First-principles data

## rhombohedral Ca2Pd3Au in R-3m, rhombohedral
r2SCAN+SOC results
density of states within about 0.2 eV of the Fermi level: 0.412 states/eV per atom

## tetragonal VPt4 in I4/m, tetragonal
MS0 results
density of states within about 0.2 eV of the Fermi level: 1.160 states/eV per atom

## orthorhombic Cr2InB2 in Cmmm, orthorhombic, +4.5% uniaxial deformation along [010], cell otherwise fixed
v2-sregTM results
density of states within about 0.2 eV of the Fermi level: 0.753 states/eV per atom

## Cr3Si-type Nb3Rh, ε_[110] = +0.5%, uniaxial
optPBE-vdW results
density of states within about 0.2 eV of the Fermi level: 0.812 states/eV per atom
energy relative to the unstrained cell: 0.177 meV/atom
uniaxial stress, positive in tension: 0.943 GPa

## cubic HfIr3 in Pm-3m, cubic
TPSS results
density of states within about 0.2 eV of the Fermi level: 0.683 states/eV per atom
mean Fermi velocity: 4.937 10⁵ m/s

## hexagonal TiCu3 in P63/mmc, hexagonal
LDA results
density of states within about 0.2 eV of the Fermi level: 0.993 states/eV per atom

## tetragonal WRu in P42/mmc, tetragonal
r2SCAN+SOC results
density of states within about 0.2 eV of the Fermi level: 1.164 states/eV per atom

## hexagonal NbIrCo in P63/mmc, hexagonal, at a pressure of 12 GPa
HSE06 results
density of states within about 0.2 eV of the Fermi level: 0.488 states/eV per atom